Compound	Symmetry	Functional	Cell volume per atom [Å^3/atom]
Ga$_3$B$_3$N$_4$P$_2$	#156	rev-vdW-DF2	12.0